InGaZnO4 in the amorphous phase, In atom (with a share of the trapped electrons; neighbours O at 2.24, 2.32, 2.33 and 2.45 Å; nearest metal Ga at 3.06 Å; 3.96 Å from the defect) at an O vacancy holding one H (charge -1; as H on metal; the missing O was bonded to 2 In and 1 Ga; nearest metals Ga at 2.1 Å, Ga at 2.3 Å, In at 2.6 Å, In at 2.8 Å and In at 3.5 Å) by LAK on r2SCAN geometries (remark: such values missed their lab check, which had only other elements; a learned potential made the glass; it may ionize in a larger cell; metals trap two of the electrons, and in HSE06 such forms are almost never as stable as charge +1) → ¹¹⁵In quadrupole coupling C_Q (eQV_zz/h) -161 MHz, EFG tensor asymmetry 0.28